Computed values

the first transition state in the aqueous cleavage of the W-O bond of WO2(OH)-OWO2OH (a cluster model of WO3) by HF2⁻, 1 further explicit water, etchant at 1 mol/L, a path on which the metal first binds the new group; at this point: W-F forms and H transfer / ωB97M-V/SMD//B3LYP-D4 (remark: the vibrations don't confirm a saddle) / WBI of the W–O bond to the leaving group 0.65 / IAO charge on the central W atom 2.07 e / partial charge on the leaving oxygen from intrinsic atomic orbital analysis -0.83 e / Wiberg bond index (WBI) for the incipient W–F bond 0.07